Calculated properties

| formula | system | theory | remark | result |
|---|---|---|---|---|
| solid Rh2(C11H19N2)4 (C11H19N2 has SMILES CC(C)(C)c1cc(C(C)(C)C)[n-]n1) | molecular crystal, space group C2/c, Z = 2 in the primitive cell | rev-vdW-DF2 | - | density 1.320 g/cm³; lattice constant along the unique axis 14.976 Å; lowest optical phonon wavenumber at Γ 13 cm-1 |
| amorphous phase of SrTiO3 | reaction Sr-O + H2O → Sr-OH + H-O of one molecule with one Sr-O bond, at one 2.63 Å bond chosen for a low-lying TS, where the attacked Sr has 7 O neighbors and the leaving O has 1 Ti and 3 Sr, at 90°, 118° and 145° to the bond | PBE0-D3(BJ) on r2SCAN+rVV10 geometries | barely checked against measurements; a learned potential made the glass; other bonds change too; probably about 0.2 eV too low, to judge by coupled cluster on molecules; the search is unsure in glasses with a metal; next to no barrier is left with zero-point energy; the attacked bond doesn't fully break | activation barrier (from the molecule's lowest state beside the bond) 0.03 eV |